transition-state theory on r2SCAN+rVV10 (no better than guessing on published processes) predicts that the initial uptake of tricarbonyl(trimethylenemethane)ruthenium after the inhibitor aniline (100 Pa; a full layer wherever it stays) on bare Ru(0001) vs. a-Al2O3 (7.2 OH/nm²) (gas-phase precursor at a pressure of 10 Pa) (remark: this method missed its lab check on sticking probabilities; first steps on ideal surfaces, not a film's selectivity; one patch of a glass that a learned potential made; the limits are for a further step that takes 1 s or no time; the slab has a lower form; this approach missed its lab check on selectivity; uptake on Ru(0001) may be too high) has a lower limit of log10 r_uptake(Ru(0001)) − log10 r_uptake(Al2O3) at 150 °C of 8.6 and an upper limit of log10 of the uptake rate on Ru(0001) over that on Al2O3 at 150 °C of 10.9.